{"formula": "LaScCu2", "sg": "P4/mmm", "xc": "r2SCAN", "11 component of the elastic stiffness tensor in Voigt notation [GPa]": 100, "12 component of the elastic stiffness tensor in Voigt notation [GPa]": 48.9, "13 component of the elastic stiffness tensor in Voigt notation [GPa]": 57.6, "33 component of the elastic stiffness tensor in Voigt notation [GPa]": 120, "44 component of the elastic stiffness tensor in Voigt notation [GPa]": 22.8, "66 component of the elastic stiffness tensor in Voigt notation [GPa]": 48.1}
{"formula": "triclinic TiCuF6", "sg": "P-1", "xc": "r2SCAN", "24 component of the elastic stiffness tensor in Voigt notation [GPa]": -10.3, "25 component of the elastic stiffness tensor in Voigt notation [GPa]": 5.1, "26 component of the elastic stiffness tensor in Voigt notation [GPa]": -4.1, "34 component of the elastic stiffness tensor in Voigt notation [GPa]": 14.9, "35 component of the elastic stiffness tensor in Voigt notation [GPa]": -5.1, "36 component of the elastic stiffness tensor in Voigt notation [GPa]": -4.4}